First-principles data

r²SCAN run on SnMn2Se4 in No. 10 finished: E_form = -0.71 eV/atom
MACE-MPA-0 (machine-learned potential) run on chromium sulfide bromide in No. 59 (remark: doubtful: it includes the strain energy of another functional's geometry) finished: E_form = -0.83 eV/atom
GGA-PBEsol run on CuSc2Mg in No. 123 finished: E_form = -0.15 eV/atom
rVV10+SOC run on CdPb2S3 in No. 71 finished: E_form = -0.59 eV/atom